First-principles data

## amorphous Ga-Zn-O with Ga:Zn = 2:1, O atom (bonded to 1 Ga and 3 Zn; to 1 Ga and 2 Zn without the defect; 2.87 Å from the defect) at interstitial H (charge -1; as H on metal; nearest metals Ga at 1.6 Å, Zn at 1.8 Å, Ga at 2.9 Å, Ga at 3.2 Å and Zn at 3.2 Å)
r2SCAN results
remark: such values missed their lab check; a learned potential made the glass; usually not the lowest form at this charge; the sign means little, as η is near 1
nuclear quadrupole coupling constant C_Q of ¹⁷O: 3.10 MHz
asymmetry parameter of the nuclear quadrupole interaction: 0.99

## amorphous oxide with a metal composition of In:Ga:Zn = 2:1:3, O atom (bonded to 3 In at 2.08 to 2.14 Å), undefected host, quenched structure no. 4
r²SCAN with semicore states results
remark: such values missed their lab check; a learned potential made the glass
nuclear quadrupole coupling constant C_Q of ¹⁷O: 5.34 MHz

## amorphous-phase In2O3, O atom (bonded to 3 In at 2.05 to 2.15 Å) (the higher in coupling of 2 such), undefected host, quenched structure no. 7
r²SCAN with semicore states results
remark: such values missed their lab check; a learned potential made the glass
nuclear quadrupole coupling constant C_Q of ¹⁷O: 5.44 MHz

## amorphous In-Ga-O with In:Ga = 1:2, O atom (bonded to 1 In and 2 Ga at 1.85 to 2.15 Å), undefected host, quenched structure no. 3
LAK on r²SCAN geometries results
remark: such values missed their lab check; a learned potential made the glass
nuclear quadrupole coupling constant C_Q of ¹⁷O: 5.79 MHz

## amorphous-phase InGaZnO4, O atom (bonded to 2 In and 1 Zn; 3.57 Å from the defect) at interstitial H (charge +1; as a hydroxyl; nearest metals In at 2.5 Å, Zn at 2.5 Å, Zn at 2.5 Å, Ga at 2.8 Å and Zn at 3.1 Å)
LAK on r²SCAN geometries results
remark: such values missed their lab check; a learned potential made the glass
nuclear quadrupole coupling constant C_Q of ¹⁷O: 4.06 MHz

## amorphous Ga-Zn oxide (Ga:Zn = 5:1), O atom (bonded to 3 Ga; 3.89 Å from the defect) at an O vacancy (charge +2; the missing O was bonded to 3 Ga; nearest metals Ga at 1.5 Å, Ga at 2.0 Å, Ga at 2.8 Å, Ga at 3.0 Å and Ga at 3.4 Å)
r2SCAN results
remark: such values missed their lab check; a learned potential made the glass
nuclear quadrupole coupling constant C_Q of ¹⁷O: 5.11 MHz
asymmetry parameter of the nuclear quadrupole interaction: 0.18

## amorphous In-Ga-Zn oxide (In:Ga:Zn = 3:2:1), O atom (bonded to 3 In and 1 Ga; 3.82 Å from the defect) at an O vacancy holding one H (charge +1; as H on metal; the missing O was bonded to 3 In; nearest metals In at 2.0 Å, In at 2.5 Å, In at 3.2 Å, In at 3.3 Å and Ga at 3.5 Å)
LAK on r²SCAN geometries results
remark: such values missed their lab check; a learned potential made the glass
nuclear quadrupole coupling constant C_Q of ¹⁷O: 2.89 MHz

## amorphous In-Ga-Zn oxide (In:Ga:Zn = 2:3:1), O atom (bonded to 2 Ga and 1 Zn; 3.01 Å from the defect) at an O vacancy (charge 0; the missing O was bonded to 3 In; nearest metals In at 1.4 Å, In at 2.1 Å, In at 2.2 Å, Ga at 3.1 Å and Zn at 3.3 Å)
LAK on r²SCAN geometries results
remark: such values missed their lab check; a learned potential made the glass
nuclear quadrupole coupling constant C_Q of ¹⁷O: 5.47 MHz

## amorphous Ga-Zn-O with Ga:Zn = 1:1, O atom (bonded to 3 Ga; 2.94 Å from the defect) at interstitial H (charge -1; as H on metal; nearest metals Zn at 1.7 Å, Ga at 1.8 Å, Zn at 3.1 Å, Zn at 3.2 Å and Ga at 3.2 Å)
LAK on r²SCAN geometries results
remark: such values missed their lab check; a learned potential made the glass; usually not the lowest form at this charge
nuclear quadrupole coupling constant C_Q of ¹⁷O: 5.01 MHz

## amorphous oxide with a metal composition of In:Ga:Zn = 1:3:6, O atom (bonded to 1 In, 1 Ga and 2 Zn; 2.90 Å from the defect) at two interstitial H from a split H2 (charge 0; as one H on metal and a hydroxyl; the metals nearest to either H are Zn at 1.7 Å, Zn at 1.8 Å, Ga at 2.3 Å, Zn at 2.5 Å and In at 2.7 Å)
r2SCAN results
remark: such values missed their lab check; a learned potential made the glass
nuclear quadrupole coupling constant C_Q of ¹⁷O: -2.53 MHz
asymmetry parameter of the nuclear quadrupole interaction: 0.87

## amorphous oxide with a metal composition of In:Ga:Zn = 5:1:6, O atom (bonded to 2 In and 2 Zn; 3.10 Å from the defect) at interstitial H (charge -1; as H on metal; nearest metals Zn at 1.7 Å, In at 1.9 Å, Zn at 2.2 Å, Zn at 3.3 Å and In at 3.5 Å)
HSE06 on r²SCAN geometries results
remark: such values missed their lab check; a learned potential made the glass; usually not the lowest form at this charge; the sign means little, as η is near 1
nuclear quadrupole coupling constant C_Q of ¹⁷O: -3.04 MHz

## amorphous In-Zn-O with In:Zn = 1:2, O atom (bonded to 1 In and 3 Zn at 1.93 to 2.18 Å), undefected host, quenched structure no. 5
LAK on r²SCAN geometries results
remark: such values missed their lab check; a learned potential made the glass
nuclear quadrupole coupling constant C_Q of ¹⁷O: -2.69 MHz

## amorphous In-Zn-O with In:Zn = 1:1, O atom (bonded to 2 In and 2 Zn at 2.00 to 2.21 Å), undefected host, quenched structure no. 7
LAK on r²SCAN geometries results
remark: such values missed their lab check; a learned potential made the glass
nuclear quadrupole coupling constant C_Q of ¹⁷O: 3.52 MHz

## amorphous In-Zn oxide (In:Zn = 1:3), O atom (bonded to 3 In and 1 Zn; 3.61 Å from the defect) at an O vacancy holding two H (charge 0; as two H on metals; the missing O was bonded to 1 In and 3 Zn; nearest metals In at 2.0 Å, Zn at 2.1 Å, Zn at 2.1 Å, Zn at 2.3 Å and In at 3.3 Å)
r2SCAN results
remark: such values missed their lab check; a learned potential made the glass
nuclear quadrupole coupling constant C_Q of ¹⁷O: -2.00 MHz
asymmetry parameter of the nuclear quadrupole interaction: 0.71

## amorphous oxide with a metal composition of In:Ga:Zn = 2:1:2, O atom (bonded to 1 In, 1 Ga and 1 Zn; 2.77 Å from the defect) at interstitial H (charge -1; as a hydroxyl; nearest metals In at 2.7 Å, Zn at 2.7 Å, Zn at 2.7 Å, Ga at 2.9 Å and Zn at 3.0 Å)
HSE06 on r²SCAN geometries results
remark: such values missed their lab check; a learned potential made the glass; metals trap two of the electrons, and in HSE06 such forms are almost never as stable as charge +1; includes a lasting rearrangement of the glass
nuclear quadrupole coupling constant C_Q of ¹⁷O: 5.07 MHz

## amorphous Ga-Zn-O with Ga:Zn = 1:2, O atom (bonded to 1 Ga and 2 Zn; to 2 Ga and 1 Zn without the defect; 2.31 Å from the defect) at interstitial H (charge -1; as a hydroxyl; nearest metals Ga at 2.4 Å, Zn at 2.4 Å, Zn at 2.5 Å, Zn at 2.6 Å and Zn at 2.7 Å)
LAK on r²SCAN geometries results
remark: such values missed their lab check; a learned potential made the glass; metals trap two of the electrons, and in HSE06 such forms are almost never as stable as charge +1
nuclear quadrupole coupling constant C_Q of ¹⁷O: 4.65 MHz